Computed values

Calculations on the band of the Si-H stretch of SiH bonded to three Si (2 modes per cell) at the reacting site after the step Si-H* + RuCp2 → Si-Ru(C5H5)* + CpH on Si(100)-(2×1) with the dangling bond of each dimer atom saturated by H (computational cell 1.2 nm² in area) with DFT-PBEsol (remark: not checked against measurements; the product may have lower forms) yield an integrated IR absorption intensity per cell, polarised along the surface normal of 22 km/mol.
With DFT-PBEsol, we obtain for the band of the Ge-O stretch of O bonded to Ge and Hf (mixed with the Hf-O stretch of O bonded to Ge and Hf; motion of the slab's own bonds; the lower in wavenumber of 2 such; one mode per cell) at the reacting site after the step O-H* + Hf(NMe2)4 → O-Hf(NMe2)3* + HNMe2 on Ge(100)-(2×1) surface made up of H–Ge–Ge–OH dimers with all OH groups on one side of the row (computational cell 1.3 nm² in area) (remark: not checked against measurements; the product may have lower forms; rough, from few k-points) an infrared band strength per cell, summed over the two in-plane axes of 33 km/mol.
With DFT-PBEsol, we obtain for the band of the antisymmetric N-H stretch of weakly hydrogen-bonded NH2 bonded to Si (2 modes per cell) at the reacting site after the step N-H* + Hf(MeCp)2Me(OMe) → N-Hf(MeCp)2(OMe)* + CH4 on β-Si3N4(0001) with 6.0 NH2 and 6.0 NH per nm² (1.5 nm² cell) (remark: not checked against measurements; the product may have lower forms) an integrated IR absorption intensity per cell, polarised along the surface normal of 44 km/mol.
Calculations on the band of the Si-H stretch of SiH bonded to two Cl and O (one mode per cell) at the reacting site before the step O-SiHCl2* + H2O → O-SiHCl(OH)* + HCl (earlier: SiHCl3 binds at O-H and loses Cl as HCl) on a-SiO$_2$ with 4.1 surface OH sites per nm² (computational cell 1.5 nm² in area) with rev-vdW-DF2 (remark: not checked against measurements; one small patch, and a learned potential made the glass) yield an integrated IR absorption intensity per cell, polarised along the surface normal of 8.2 km/mol.
Calculations on the band of the antisymmetric N-C stretch of CH3 bonded to N (mixed with the bend of OH bonded to two Al; rock of CH3 bonded to N; one mode per cell) at the reacting site after the step O-H* + SiMe2(NMe2)2 → O-SiMe2(NMe2)* + HNMe2 on hydroxylated (0001) surface of α-Al$_2$O$_3$ at a bridging OH coverage of 15.3 nm⁻² (computational cell 1.4 nm² in area) with DFT-PBEsol (remark: not checked against measurements; the product may have lower forms; rough, from few k-points) yield an infrared band strength per cell, summed over the two in-plane axes of 190 km/mol.
With DFT-PBEsol, we obtain for the band of the bend of SiH bonded to three C (the highest in wavenumber of 3 such; one mode per cell) at the reacting site after the step SiH4(g) → SiH3* + H* (at two bonded surface atoms (bare Si and bare C)) on otherwise H-covered 4H-SiC(11-20) (1.1 nm² cell) (remark: not checked against measurements; the product may have lower forms; rough, from few k-points) an infrared band strength per cell, summed over the two in-plane axes of 43 km/mol.
With rev-vdW-DF2, we obtain for the band of the scissor of NH2 bonded to Al (6 modes per cell) at the reacting site before the step N-H* + HfCl4 → N-HfCl3* + HCl on AlN(10$\bar{1}$0) with 1 ML NH$_2$ atop surface Al and 1 ML H atop surface N (one per site) (computational cell 0.9 nm² in area) (remark: not checked against measurements) an integrated IR absorption intensity per cell, polarised along the surface normal of 96 km/mol.
With rev-vdW-DF2, we obtain for the band of the O-H stretch of hydrogen-bonded OH bonded to two Hf (the higher in wavenumber of 2 such; one mode per cell) at the reacting site after the step O-H* + WF6 → O-WF5* + HF on hydroxyl-terminated monoclinic HfO$_2$($\bar{1}$11) with 2.3 terminal and 2.3 bridged OH per nm² (computational cell 1.3 nm² in area) (remark: not checked against measurements; the product may have lower forms) an integrated IR absorption intensity per cell, polarised along the surface normal of 83 km/mol.